Computed values

[r2SCAN+rVV10] CsNiTlAs2 (space group Cmcm): D_calc = 6.47 g cm⁻³, decomposition energy (negative if stable) = 51 meV atom⁻¹, crystal binding energy relative to isolated atoms = 3.18 eV/atom
[vdW-DF3-opt2] SbOBr (space group P4/nmm): D_calc = 6.04 g cm⁻³, decomposition energy (negative if stable) = -23 meV atom⁻¹